With transition-state theory on r2SCAN+rVV10, we obtain for the reaction O-H* + MoO2Cl2 → O-MoO2Cl* + HCl at a full inhibitor layer of pivalic acid (bound by tBuCOOH + OH* → C5H9O2* + H2O; 2.8 per nm²), less one molecule per cell, on OH-terminated amorphous SiO₂ (4.1 OH nm⁻²) (at a gas pressure of 10 Pa, in a 1.45 nm² simulation cell) (remark: not checked against measurements; one patch of a glass that a learned potential made; the slab has a lower form; with estimated vibrations) an Arrhenius activation energy at 400 °C, relative to the adsorbed state of 0.69 eV, a log10 of the prefactor of the reaction from the adsorbed state in s⁻¹ at 400 °C of 13.2, a log10[k(400 °C)/s⁻¹] for the adsorbed precursor state reacting of 8.1, a log10 of the reverse rate constant in s⁻¹ at 400 °C of 10.9 and a log10 of the fraction of impinging molecules that react at 400 °C of -5.2. Calculations on the reaction N-H* + Ru(EtCp)2 → N-Ru(EtCp)* + EtCpH (Ru(EtCp)2 = bis(ethylcyclopentadienyl)ruthenium) at a full inhibitor layer of acetic acid (bound by AcOH + NH2* → C2H3O2* + NH3; 4.3 per nm²), less one molecule per cell, on a-Si₃N₄ with an areal density of 4.3 per nm² for NH₂ and 4.3 per nm² for NH (at a gas pressure of 10 Pa, in a 1.16 nm² simulation cell) with transition-state theory on r2SCAN+rVV10 (remark: not checked against measurements; a spectator ligand has slipped on or left its metal; an unconfirmed saddle; its edge-sharing tetrahedra may be unusually reactive; one patch of a glass that a learned potential made; the slab has a lower form; with estimated vibrations) yield an Arrhenius activation energy at 250 °C, relative to the adsorbed state of 3.05 eV, a log10 of the prefactor of the reaction from the adsorbed state in s⁻¹ at 250 °C of 12.9, a log10[k(250 °C)/s⁻¹] for the adsorbed precursor state reacting of -16.5, a log10 of the reverse rate constant in s⁻¹ at 250 °C of 5.3 and a log10 of the fraction of impinging molecules that react at 250 °C of -26.4.